First-principles data

We ran DFT (PBEsol) on Mg2LaHgP3 (space group P63/mmc, #194) (-1.2% uniaxial strain parallel to [11-20]) and found that its calculated band gap is 0.0 eV.

We ran DFT-LDA on VRuCoSi3 (space group R3m, #160) (under an applied pressure of 6 GPa) and found that its calculated band gap is 0.0 eV.